DFT results

[LDA] IrB3 (P-6m2), (11-20) surface, 8.7 Å film (remark: doubtful: it includes the strain energy of another functional's geometry): E_surf = 2.35 J/m²